Q: What does HSE06 give for orthorhombic RbCsTe2 (Pmc21) (-2% equibiaxial strain in (001))?
A: The lowest zone-centre optic mode frequency (negative when imaginary) is 27.03 cm⁻¹.

Q: What does PET-MAD-S 1.6 (machine-learned potential) give for monoclinic GaAlIn2N3P (Cm)?
A: The lowest zone-centre optic mode frequency (negative when imaginary) is 77.53 cm⁻¹.